DFT results

Calculations on a free-standing (111) film of 6 cation layers cut from polar orthorhombic (Pca21) Hf0.5Zr0.5O2 (polar axis c, Hf and Zr in alternate planes, with 1 × (OH⁻ added on the positive face and H⁺ added on the negative face), doped with 1 Ti for Hf per 45 Å² cell, dopants in the outermost cation layer at the polarization's positive face) with PBEsol on r2SCAN+rVV10 geometries (remark: not checked against measurements) yield a dopant solution energy (rutile TiO₂ consumed, monoclinic HfO₂ formed) of -0.007 eV per Ti.